DFT results

SiMe3(NMe2) adsorbed on dried amorphous SiO2, with strained, exposed Si and 1.4 free OH per nm², coverage 0.69 per nm², intact by RPBE-D3//r2SCAN+rVV10 (remark: the same calculation in r2SCAN+rVV10 missed its lab check; one small patch, and a learned potential made the glass; the surface is metastable, as it has a lower form) → adsorption energy (negative if bound) -1.66 eV
CH3CH(CH3)CH3 on Al-terminated γ-TiAl(110) by rev-vdW-DF2 (remark: this method missed its lab check) → adsorption energy (negative if bound) -0.32 eV, formation energy (against CH4(g) and H2(g)) 1.57 eV